DFT results

Hf2WB2 (space group P4/mbm) by BEEF-vdW → density of states within about 0.2 eV of the Fermi level 0.458 states/eV per atom
InAl2Sn (space group Fm-3m) by r²SCAN (remark: doubtful) → density of states within about 0.2 eV of the Fermi level 0.419 states/eV per atom, mean Fermi velocity 13.16 10⁵ m/s
Mg2ZrPt4Ge (space group P4/mmm) by r2SCAN+SOC → density of states within about 0.2 eV of the Fermi level 0.530 states/eV per atom
ordered Hg0.8Cd0.2S0.6Se0.4 (space group I4mm) by MS0 → density of states within about 0.2 eV of the Fermi level 0.382 states/eV per atom
YLu3Sb2Se2 (space group Cm) by HSE → density of states within about 0.2 eV of the Fermi level 0.336 states/eV per atom
ZrRhPdAu (space group Pmmm), +1.6% uniaxial strain along [010] by GGA-PBEsol → density of states within about 0.2 eV of the Fermi level 0.201 states/eV per atom, mean Fermi velocity 3.598 10⁵ m/s, energy relative to the unstrained cell 2.459 meV/atom, uniaxial stress, positive in tension 3.100 GPa
ordered Sr2LaAl0.5In0.5O (space group I4/mmm), on the lattice of Ca4La2AlInO2 by r²SCAN → density of states within about 0.2 eV of the Fermi level 0.277 states/eV per atom
Sc3Ru2Ir (space group P4/mmm) by GGA-PBEsol → density of states within about 0.2 eV of the Fermi level 0.602 states/eV per atom, shear modulus (Hill average) 69.55 GPa, Young's modulus (Hill average) 183.0 GPa, elastic constant C11 280.9 GPa, elastic constant C12 107.2 GPa, elastic constant C13 109.3 GPa
Cu2HgGeSe2Te2 (space group Fmm2), -1.6% biaxial strain in the (010) plane by vdW-DF3-opt2 → density of states within about 0.2 eV of the Fermi level 0.085 states/eV per atom
MoAl2Cu (space group Pmmm), on the lattice of MoPt2Cu by WC → density of states within about 0.2 eV of the Fermi level 0.641 states/eV per atom, mean Fermi velocity 4.363 10⁵ m/s
WC-type tantalum(IV) carbide (space group P-6m2), +1.12% shear strain between [11-20] and [1-100] by WC → density of states within about 0.2 eV of the Fermi level 0.830 states/eV per atom, mean Fermi velocity 3.666 10⁵ m/s
TaMnIrNi (space group Pmmm), on the lattice of VMnIrNi by r2SCAN+rVV10 → density of states within about 0.2 eV of the Fermi level 0.505 states/eV per atom, mean Fermi velocity 4.481 10⁵ m/s, spin polarisation near the Fermi level -54.39 %, largest spin moment on one atom 2.865 μB
Rb2HgF5 (space group P4/mmm), on the lattice of Cs2HgF5 by r2SCAN+SOC → density of states within about 0.2 eV of the Fermi level 0.764 states/eV per atom
MoPtAl2 (space group P4/mmm), -3% biaxial strain in the (001) plane by r2SCAN-L → density of states within about 0.2 eV of the Fermi level 0.747 states/eV per atom, mean Fermi velocity 2.833 10⁵ m/s, energy relative to the unstrained cell 10.93 meV/atom, mean in-plane stress, positive in tension -4.496 GPa
Ta5Mn (space group P4/mmm) by WC → density of states within about 0.2 eV of the Fermi level 0.885 states/eV per atom
Ta2ZrV2N5 (space group P3m1), on the lattice of Ta2NbV2N5 by r2SCAN+SOC → density of states within about 0.2 eV of the Fermi level 0.225 states/eV per atom
Hf3TaC2N2 (space group P4/mmm) by LDA → density of states within about 0.2 eV of the Fermi level 0.281 states/eV per atom
Nb4N3 (space group Cmmm) by HSE → density of states within about 0.2 eV of the Fermi level 0.361 states/eV per atom
Ni2CuSi (space group I4/mmm) by LDA → density of states within about 0.2 eV of the Fermi level 0.520 states/eV per atom, mean Fermi velocity 5.131 10⁵ m/s
Sc2SbTe (space group R3m) by PBEsol+SOC → density of states within about 0.2 eV of the Fermi level 0.692 states/eV per atom, mean Fermi velocity 2.857 10⁵ m/s
PtCuAgSb (space group F-43m) by HISS+SOC → density of states within about 0.2 eV of the Fermi level 0.229 states/eV per atom, mean Fermi velocity 10.27 10⁵ m/s
Si7C (space group Amm2), +1.12% shear strain between [100] and [001] by LAK → density of states within about 0.2 eV of the Fermi level 0.032 states/eV per atom
NbRu2Ga (space group Fm-3m), on the lattice of VRu2Ga by r²SCAN → density of states within about 0.2 eV of the Fermi level 0.053 states/eV per atom
Ga2AlP2As (space group P-3m1), at 1.5 GPa by r²SCAN → density of states within about 0.2 eV of the Fermi level 0.384 states/eV per atom
ordered Hf0.75Ti0.25P (space group P3m1) by HSE → density of states within about 0.2 eV of the Fermi level 0.204 states/eV per atom, shear modulus (Hill average) 94.36 GPa, Young's modulus (Hill average) 234.9 GPa, elastic constant C11 236.0 GPa, elastic constant C12 102.8 GPa, elastic constant C13 106.1 GPa
Sc2Fe2Al (space group Immm) by r²SCAN → density of states within about 0.2 eV of the Fermi level 0.833 states/eV per atom, spin polarisation near the Fermi level -25.31 %, largest spin moment on one atom 2.169 μB
V4W (space group R-3m) by MS-PBEl → density of states within about 0.2 eV of the Fermi level 1.443 states/eV per atom
La3C2 (space group P-3m1) by GGA-PBEsol → density of states within about 0.2 eV of the Fermi level 0.500 states/eV per atom, shear modulus (Hill average) 15.60 GPa, Young's modulus (Hill average) 41.21 GPa, elastic constant C11 103.1 GPa, elastic constant C12 36.42 GPa, elastic constant C13 11.60 GPa
SrNiCuGa (space group R3m) by r2SCAN+rVV10 → density of states within about 0.2 eV of the Fermi level 0.503 states/eV per atom, mean Fermi velocity 5.789 10⁵ m/s
ordered In0.2Ga0.8As0.4Sb0.6 (space group R3m), +1.5% uniaxial strain along [0001], other dimensions held by GGA-PBEsol → density of states within about 0.2 eV of the Fermi level 0.029 states/eV per atom, energy relative to the unstrained cell 2.071 meV/atom, uniaxial stress, positive in tension 1.606 GPa
Sn2Ge5C (space group Cmm2) by SOGGA → density of states within about 0.2 eV of the Fermi level 0.150 states/eV per atom
ZnRhF6 (space group R-3) by AM05 → density of states within about 0.2 eV of the Fermi level 0.826 states/eV per atom, spin polarisation near the Fermi level -94.57 %, largest spin moment on one atom 0.677 μB